{"compound": "W2Ni", "space_group": "Cmmm, orthorhombic", "method": "AM05", "remark": "doubtful: it includes the strain energy of another functional's geometry", "ΔE_f [eV/atom]": 0.13}
{"compound": "MgPd5Se", "space_group": "P4/mmm, tetragonal", "method": "HSE", "remark": "doubtful: it includes the strain energy of another functional's geometry", "ΔE_f [eV/atom]": -0.59}